{"formula": "La4AuGe3", "sg": "Pmm2, orthorhombic", "xc": "r²SCAN", "total spin magnetic moment with spin-orbit coupling [μB per formula unit]": 0.55}
{"formula": "Ag3Zn4Al2", "sg": "C2/m, monoclinic", "xc": "r²SCAN", "ωp [eV]": 7.80, "Fermi velocity vF (rms) [×10⁵ m/s]": 11.6, "bulk resistivity × electron mean free path [×10⁻¹⁶ Ω m²]": 9.84, "min. plasma freq. [eV]": 6.38, "ħω_p (max) [eV]": 8.59, "product of bulk resistivity and mean free path (ρ0λ) along the optimal axis [×10⁻¹⁶ Ω m²]": 7.97}
{"formula": "Ba4SrCa", "sg": "P2/m, monoclinic", "xc": "r²SCAN", "N(EF) [per eV per atom]": 1.02}
{"formula": "Ca2Au7In", "sg": "P-4m2, tetragonal", "xc": "r²SCAN", "ε1 at 633 nm": -9.7, "imaginary permittivity ε″ at 633 nm": 10}
{"formula": "BaMnSn2Se4", "sg": "Cmcm, orthorhombic", "xc": "r2SCAN+rVV10", "5p orbital population per Ba atom (occupied states)": 6.0, "band center ε_5p − E_VBM of occupied Ba states [eV]": -13.99, "3d orbital population per Mn atom (occupied states)": 5.4, "band center ε_3d − E_VBM of occupied Mn states [eV]": -3.90, "5s orbital population per Sn atom (occupied states)": 1.9, "band center ε_5s − E_VBM of occupied Sn states [eV]": -6.24}
{"formula": "ThGeS4", "sg": "I41/amd, tetragonal", "xc": "r2SCAN+rVV10", "electron effective mass in the ab plane [m₀]": 0.50, "electron mass parallel to the c-axis [m₀]": 0.16}
{"formula": "Ba2La4Sb3O2", "sg": "I4/mmm, tetragonal", "xc": "r2SCAN+rVV10", "minimum lanthanum–oxygen bond distance d_min [Å]": 2.51, "minimum barium–oxygen bond distance d_min [Å]": 2.75, "minimum lanthanum–antimony bond distance d_min [Å]": 3.28}
{"formula": "AgPtPS2", "sg": "Cmc21, orthorhombic", "xc": "r²SCAN", "average Bader volume of Ag [Å³]": 20.3, "average Bader volume of Pt [Å³]": 17.1, "average Bader volume of P [Å³]": 13.8, "average Bader volume of S [Å³]": 20.3}
{"formula": "K2MgU2Se6", "sg": "C2/m, monoclinic", "xc": "r2SCAN+rVV10", "minimum magnesium–selenium bond distance d_min [Å]": 2.79, "minimum uranium–selenium bond distance d_min [Å]": 2.83, "minimum potassium–selenium bond distance d_min [Å]": 3.28}
{"formula": "KAu4Sn6", "sg": "Fddd, orthorhombic", "xc": "r²SCAN", "mean Bader charge on potassium atoms [e]": 0.77, "mean Bader charge on gold atoms [e]": -0.89, "mean Bader charge on tin atoms [e]": 0.46}
{"formula": "CaB2S3O13", "sg": "P21/m", "xc": "r²SCAN", "E(VB) − E(VB−1) [eV]": 0.00}
{"formula": "LiBaAs", "sg": "P-6m2, hexagonal", "xc": "r2SCAN+rVV10", "pressure coefficient of the band gap dE_g/dP [meV/GPa]": -9.7, "computed volume deformation potential of the band gap aV [eV]": 0.37, "computed volume deformation potential of the minimum direct band gap [eV]": 0.37, "B [GPa]": 38.2}